Computed values

DFT (LDA) predicts that Ti3VC2Ga2 (space group P3m1) has an electronic DOS in a window of about ±0.2 eV centered on the Fermi energy of 0.433 states/eV per atom. DFT (r2SCAN) gives In6N3OS2 (space group C2/m, monoclinic) an electronic DOS in a window of about ±0.4 eV centered on the Fermi energy of 0.241 states/eV per atom. DFT (r2SCAN) gives ordered ScP0.5Sb0.5 (space group P4/mmm, tetragonal) an electronic DOS in a window of about ±0.2 eV centered on the Fermi energy of 0.105 states/eV per atom. DFT (r2SCAN) predicts that Al5C3N (space group P63mc, hexagonal) (+1% biaxial strain in the (0001) plane) has a perpendicular strain ε⊥ along the (0001) normal of -0.307 %. M06-SX predicts that BrSe2 (space group C2/m, monoclinic) (on the lattice of Se2Cl) has a computed band gap Eg of 1.8 eV. DFT (r2SCAN) predicts that HfO4Pb2 (space group P42/mbc, tetragonal) has a theoretical density of 8.636 g/cm3, a ⟨dNN⟩ of 2.126 angstrom, a lattice parameter a of 8.896 angstrom, a unit-cell parameter c of 6.384 angstrom and a ⟨dNN⟩ (Pb site, 3-fold coordination) of 2.245 angstrom. r²SCAN+SOC gives W5TiAl2 (space group P-4m2) a volume per atom of 15 Å³/atom. DFT (PBEsol) predicts that Ni3Ti5 (space group P4/mmm, tetragonal) has an electronic DOS in a window of about ±0.2 eV centered on the Fermi energy of 1.097 states/eV per atom, a VRH shear modulus G of 48.89 GPa, a polycrystalline Young's modulus (Hill) of 132.7 GPa, an elastic tensor component C11 of 219.2 GPa, an elastic tensor component C12 of 105.8 GPa and an elastic tensor component C13 of 141.8 GPa.